{"formula": "zinc diphosphide", "sg": "No. 33", "xc": "r2SCAN+rVV10", "energy of formation [eV/atom]": -0.31, "experimental value": "ZnP2 (phase not stated): formation enthalpy = -101.7 kJ/mol, or -0.3513 eV/atom (298 K)"}
{"formula": "AuInTeSe", "sg": "No. 1", "xc": "PET-OMAD-S (machine-learned potential)", "energy of formation [eV/atom]": -0.18}
{"formula": "indium orthoniobate", "sg": "No. 12", "xc": "BEEF-vdW", "remark": "doubtful: it includes the strain energy of another functional's geometry", "energy of formation [eV/atom]": -2.27}
{"formula": "Ga3AlN2Sb2", "sg": "No. 156", "xc": "SevenNet-0 (machine-learned potential)", "energy of formation [eV/atom]": -0.28}
{"formula": "SnPbGe2Si2", "sg": "No. 2", "xc": "GGA-PBEsol", "energy of formation [eV/atom]": 0.17}
{"formula": "K6Au2Se3S", "sg": "No. 146", "xc": "PET-OMAD-S (machine-learned potential)", "energy of formation [eV/atom]": -0.94}
{"formula": "InGeBi", "sg": "Cm", "xc": "GGA-PBEsol", "energy of formation [eV/atom]": 0.15}
{"formula": "LaIr3Ni2", "sg": "No. 191", "xc": "r2SCAN+rVV10", "energy of formation [eV/atom]": -0.45}
{"formula": "HgCdC4N4S4", "sg": "No. 82", "xc": "r²SCAN", "energy of formation [eV/atom]": 0.11}
{"formula": "HfScTa2Ga2", "sg": "No. 74", "xc": "r²SCAN", "energy of formation [eV/atom]": -0.41}
{"formula": "K2NaInI4", "sg": "No. 10", "xc": "DFT-LDA", "remark": "doubtful: it includes the strain energy of another functional's geometry", "energy of formation [eV/atom]": -1.37}
{"formula": "YZrPt", "sg": "P4/nmm", "xc": "PET-OMat-S (machine-learned potential)", "energy of formation [eV/atom]": -0.83}
{"formula": "Sr2Ga3Al5", "sg": "No. 115", "xc": "WC", "energy of formation [eV/atom]": -0.32}
{"formula": "HgZn3S3Te", "sg": "No. 160", "xc": "N12", "remark": "doubtful: it includes the strain energy of another functional's geometry", "energy of formation [eV/atom]": -0.45}
{"formula": "La5P4As", "sg": "Immm", "xc": "r²SCAN", "energy of formation [eV/atom]": -1.83}
{"formula": "In6N2P2SbAs", "sg": "No. 1", "xc": "r2SCAN+SOC", "remark": "doubtful: it includes the strain energy of another functional's geometry", "energy of formation [eV/atom]": -0.13}
{"formula": "Sr3Sn2O7", "sg": "Cmmm", "xc": "r2SCAN+rVV10", "energy of formation [eV/atom]": -2.51}
{"formula": "Nb5V", "sg": "No. 12", "xc": "HSE", "energy of formation [eV/atom]": 0.04}
{"formula": "Ti3B2", "sg": "No. 127", "xc": "HSE", "energy of formation [eV/atom]": -0.62}
{"formula": "indium monochloride", "sg": "No. 63", "xc": "PET-OMat-S (machine-learned potential)", "remark": "doubtful: it includes the strain energy of another functional's geometry", "energy of formation [eV/atom]": -0.97, "experimental value": "InCl (α): formation enthalpy = -186.19 kJ/mol (298 K)"}
{"formula": "La2CuGaSb", "sg": "No. 123", "xc": "r2SCAN+rVV10", "energy of formation [eV/atom]": -0.57}
{"formula": "chalcopyrite MgSnAs2", "sg": "I-42d", "xc": "PET-OMAD-S (machine-learned potential)", "energy of formation [eV/atom]": -0.27}
{"formula": "CaIrCuZn", "sg": "No. 160", "xc": "r²SCAN", "energy of formation [eV/atom]": -0.26}
{"formula": "CdSnBiSb", "sg": "No. 24", "xc": "PET-OMAD-S (machine-learned potential)", "energy of formation [eV/atom]": 0.06}